First-principles data

At the MS2 level, the lithium fluoride LiF shows a zone-center TO phonon frequency of 304 cm-1. As measured, it has a zone-centre TO phonon of 306 cm⁻¹ (295 K, main oscillator of two-oscillator fit, infrared reflectivity oscillator fit).

At the r2SCANh level, monoclinic VLaO4 shows a maximum phonon frequency at Γ with the non-analytical term correction of 963 cm-1.